{"compound": "monoclinic Bi3 O2 S4 Sb1", "space_group": "Cm, monoclinic", "system": "at 4.5 gigapascals", "method": "sX-LDA", "calculated energy band gap [eV]": 1.35}
{"compound": "cubic As2 Cl1 F1 H8", "space_group": "F-43m, cubic", "method": "DSH", "calculated energy band gap [eV]": 7.58}
{"compound": "orthorhombic Pd3 Rh3 Sc1 Y5", "space_group": "Imm2, orthorhombic", "method": "HSE06 hybrid DFT", "calculated energy band gap [eV]": 0.00}
{"compound": "tetragonal Ge1 Sc1 Y1", "space_group": "I4/mmm, tetragonal", "method": "r2SCAN meta-GGA", "calculated energy band gap [eV]": 0.00}
{"compound": "YCr2Si2", "space_group": "I4/mmm", "system": "+2% biaxial strain in the (001) plane", "method": "HSE06 hybrid DFT", "calculated energy band gap [eV]": 0.00}
{"compound": "rhombohedral Mg2 O8 P2 Sr1", "space_group": "R-3, rhombohedral", "system": "lattice fixed to that of SrMg2As2O8", "method": "B1WC", "calculated energy band gap [eV]": 6.46}
{"compound": "tetragonal In2 La1 Pd1 Si1", "space_group": "I4mm, tetragonal", "method": "DFT-LDA", "calculated energy band gap [eV]": 0.00}
{"compound": "tetragonal La1 O1 S2 Sc1", "space_group": "P4/nmm, tetragonal", "method": "HSE06 hybrid DFT", "calculated energy band gap [eV]": 0.84}